## Ti₂NiPtAl₂ (space group P6̄m2, #187)
r2SCAN meta-GGA results
field gradient Vzz (Ti): -3.80 ×10²¹ V/m²
field gradient's asymmetry (Ti): 0.01
quadrupole coupling size (Ti): 22.7 MHz
highest NQR line (Ti): 4.87 MHz
field gradient Vzz (Ni): 1.71 ×10²¹ V/m²
field gradient's asymmetry (Ni): 0.01

## Ti₅TaRh₄ (space group P4/mmm, #123)
r2SCAN meta-GGA results
states at the Fermi level: 0.92 per eV per atom